First-principles data

orthorhombic mercuric oxide, -2.4% uniaxial strain along [010] | LDA | mean electron effective mass 1.12 electron masses
MgZn5Se2Te4 [P3m1, #156], +2.4% biaxial strain in the (0001) plane | PBEsol | mean electron effective mass 0.11 electron masses